Computed values

Formula  Symmetry  System  Functional  Remark  Result
FeSi-type AuBe (001) surface  -  9.3 Å slab  DFT (PBEsol)  -  mean density of states in a window of roughly ±0.2 eV centred on E_F 0.260 states/eV per atom
Ti3CN2  Immm  -  DFT (PBE)  -  mean density of states in a window of roughly ±0.2 eV centred on E_F 0.353 states/eV per atom
Mn3Ga (0001) surface  P63/mmc  6.1 Å slab  DFT-LDA  -  mean density of states in a window of roughly ±0.2 eV centred on E_F 1.359 states/eV per atom; electron spin polarization in an energy window around E_F 15.25 %; largest local magnetic moment (spin contribution) 0.274 μ_B
IrMoO5  Amm2  (010) surface, 7.9 Å film  r2SCAN meta-GGA  -  mean density of states in a window of roughly ±0.2 eV centred on E_F 0.314 states/eV per atom
PtSn4 (001) surface  Ccce  9.6 Å slab  r2SCAN meta-GGA  doubtful  mean density of states in a window of roughly ±0.2 eV centred on E_F 0.480 states/eV per atom
SnCu  -  (10-10) thin film, approx. thickness 7 Å, Al instead of the outermost Sn  DFT (PBE)  -  mean density of states in a window of roughly ±0.2 eV centred on E_F 0.439 states/eV per atom
fluorite-type PtSn2  Fm-3m  (111) surface, 3.8 Å film  DFT-LDA  -  mean density of states in a window of roughly ±0.2 eV centred on E_F 0.708 states/eV per atom
Ni3CuSn2 (11-20) surface  P-6m2  4.3 Å slab  DFT (PBE)  doubtful  mean density of states in a window of roughly ±0.2 eV centred on E_F 0.771 states/eV per atom
orthorhombic PdS2 (010) surface  Pbca  11.2 Å slab  r2SCAN+rVV10  doubtful  mean density of states in a window of roughly ±0.2 eV centred on E_F 0.177 states/eV per atom
LiNiOS (11-20) surface  P3m1  6.0 Å slab  DFT (PBE)  -  mean density of states in a window of roughly ±0.2 eV centred on E_F 0.540 states/eV per atom
TiNiSi2 (100) surface  Pmn21  7.6 Å slab  RPBE  -  mean density of states in a window of roughly ±0.2 eV centred on E_F 0.458 states/eV per atom
IrInBi  F-43m  (110) surface, 9.1 Å film  PW91  -  mean density of states in a window of roughly ±0.2 eV centred on E_F 0.554 states/eV per atom